First-principles data

[TPSS] 4H-SiC, Ag-for-Si substitution (AgSi) (site 1 of 2), 1 in every 16 substituted: largest local magnetic moment (spin contribution) = 0.185 μB
[SevenNet-0 (machine-learned potential)] NaBa2Ta3O9 [P-3m1], neutral Ba interstitial, 30-atom cell, from the pure elements: formation enthalpy = 10.13 eV
[PET-OMat-S (machine-learned potential)] Pt3Ag [R-3m], (11-20) surface plane, 5.5 Å thick: surface energy σ = 1.68 J/m2
[DFT-PBEsol] Y4Rh3Pt [P4/mmm], Al-for-Pt substitution (AlPt), 1 in every 4 substituted: average DOS within approximately ±0.4 eV of the Fermi level = 0.523 states/eV per atom
[GAM] InGaSe2 [P-6m2], Sn-for-Ga substitution (SnGa) (next to 1 In and 3 Se), 1 in every 12 substituted (remark: doubtful): net spin magnetization integrated over the cell = 0.334 μB, largest local magnetic moment (spin contribution) = 0.058 μB
[r2SCAN-L] Y3Pt2AuZn3 [P31m]: average DOS within approximately ±0.4 eV of the Fermi level = 0.652 states/eV per atom
[DFT (r2SCAN)] TaV4S8 [C2/m]: largest local magnetic moment (spin contribution) = 1.869 μB
[DFT-PBEsol] Zn4Al3 [P63/m], (0001) surface, 9.2 Å film: average DOS within approximately ±0.2 eV of the Fermi level = 0.354 states/eV per atom
[r2SCAN+SOC] L12 VRh3, Sb-for-vanadium substitution (Sb_V), 1 in every 8 substituted: energy of substitution = 0.61 eV
[hybrid DFT (HSE06)] Rb2SeF4Br2 [I4/mmm], Ba-for-Rb substitution (BaRb), 1 in every 8 substituted: theoretical max. energy gap near EF = 1.786 eV, theoretical occupied-unoccupied gap = 0.000 eV, largest local magnetic moment (spin contribution) = 0.135 μB
[hybrid DFT (HSE06)] ScGaN2 [R-3m], neutral Sc vacancy, 28-atom cell, from the pure elements (remark: doubtful: it includes the strain energy of another functional's geometry): formation enthalpy = 10.04 eV
[PET-OMat-S (machine-learned potential)] NiAgCu2Al6 [Cm], neutral Ag-on-Al antisite defect (AgAl) (site 3 of 6), 30-atom cell, chemical potentials of the pure elements: formation enthalpy = 0.17 eV
[rVV10] Bi2S2Te [R-3m], sheet, 3 layers: VBM depth below vacuum = 6.19 eV
[PBEsol+D3(BJ)] Sr3Ca2Al5Sn [P-6m2], neutral H interstitial (H_i), supercell of 33 atoms: average DOS within approximately ±0.4 eV of the Fermi level = 0.453 states/eV per atom
[DFT-PBEsol] Ca2WO5 [C2], Sc-for-Ca substitution (ScCa), 1 in every 8 substituted: theoretical occupied-unoccupied gap = 0.000 eV
[DFT (r2SCAN)] Sr2RuPt3Ge4 [P-4m2], Ag-for-Pt substitution (AgPt) (4-fold site), 1 in every 9 substituted: average DOS within approximately ±0.4 eV of the Fermi level = 0.424 states/eV per atom
[DFT (r2SCAN)] La6Ga2NO [Fm-3m], neutral La vacancy (VLa), 30-atom cell, chemical potentials of the pure elements: formation enthalpy = 1.45 eV
[DFT (r2SCAN)] Ti5Te8 [C2/m]: cell parameter a = 12.82 angstrom, b-axis lattice constant = 7.835 angstrom, c = 9.276 angstrom
[DFT-PBEsol] ErPdAsP [P4/nmm], Ge-for-As substitution (GeAs), 25% Ge doping: cell parameter a = 3.887 angstrom, c = 9.466 angstrom, mean dopant-site bond length (CN = 8) = 2.872 angstrom, ΔV/V (per-atom volumes) = -0.090 %
[MACE-MPA-0 (machine-learned potential)] Sr3Mg2Au3Sn [Amm2], (010) surface plane, 20.2 Å thick: surface energy σ = 0.65 J/m2
[hybrid DFT (HSE06)] Ag3SF2 [C2/m], Br-for-S substitution (BrS), 1 in every 5 substituted: average DOS within approximately ±0.4 eV of the Fermi level = 0.162 states/eV per atom
[PET-OMAD-S (machine-learned potential)] Ti5V3N2 [I4/mmm]: B0 = 189 GPa
[hybrid DFT (HSE06)] Ba2H2O2ClI [P3m1], Se substituting for Cl, 1 in 4: theoretical max. energy gap near EF = 3.924 eV, theoretical occupied-unoccupied gap = 0.633 eV, net spin magnetization integrated over the cell = 1 μB, largest local magnetic moment (spin contribution) = 0.517 μB
[DFT-PBEsol] Na2TiF6 [P-31m], S-for-F substitution (SF), 1 in every 18 substituted: net spin magnetization integrated over the cell = 1 μB, largest local magnetic moment (spin contribution) = 0.630 μB